DFT results

[r2SCAN meta-GGA] TlLiBr₂ (Cmcm): hole mass (harmonic mean over directions) = 0.736 m_e
[r²SCAN+SOC] HgF2 (Pnma): theoretical band gap = 1.17 eV
[LAK] GaPt₂TiSr (I-4m2), (001) in-plane biaxial strain of -1.5%: volume = 20.5 Å³/atom
[HISS+SOC] Ru₂LaSiAs (I4mm), external pressure of 6 GPa: volume = 17.1 Å³/atom
[HSE06 hybrid DFT] Ag₃H₂F (Immm), external pressure of 1.5 GPa: volume = 12.2 Å³/atom
[GW (G₀W₀@HSE06)] Al₂BP₃ (P3m1), [0001] axis strained uniaxially by +3%: theoretical band gap = 1.85 eV
[AK13] InBaAs (P3m1): hole mass (harmonic mean over directions) = 0.365 m_e
[rigid-ion Morse (force field)] ordered Zr₀.₅Ti₀.₅O₂ (C2), (001) in-plane biaxial strain of +3% (remark: doubtful): volume = 13.4 Å³/atom
[r2SCAN meta-GGA] CrGe₂ (P6₂22) (remark: doubtful): electron effective mass = 2.16 m_e
[DFT (PBEsol)] GaInSc₂O₆ (P-3m1): bulk modulus = 168 GPa
[r2SCAN meta-GGA] Os₂SrO₆ (P-31m), (0001) in-plane biaxial strain of +1.5% (remark: without LO-TO splitting): highest zone-center phonon = 677 cm-1
[r²SCAN+SOC] PdPtAgGa (I4/mmm): formation energy = -0.44 eV/atom
[DD-r²SCANH] TiRbFrCl₆ (F-43m): theoretical band gap = 5.26 eV
[HISS+SOC] SbSeCl (C2/m), (100) in-plane biaxial strain of +2%: theoretical band gap = 1.59 eV
[DFT (PBEsol)] TiZrRa₂O₆ (Fm-3m): mean electronic relative permittivity = 5.794, long-wavelength refractive index (mean over directions) = 2.407, birefringence (extraordinary less ordinary index) = 0.000
[HSE12] Hf2TiTe6 (C2/m): theoretical band gap = 0.00 eV